Computed values

## trigonal ordered MoS1.5Te0.5 (P3m1, no. 156), +1.5% axial strain in the [0001] direction
B3LYP results
computed band-gap energy: 1.2 eV

## rhombohedral Zn2HfSnO6 (R3, no. 146), under biaxial strain of +1.6% in the (11-20) plane, other dimensions fixed
PBE0@PBE results
computed band-gap energy: 5.1 eV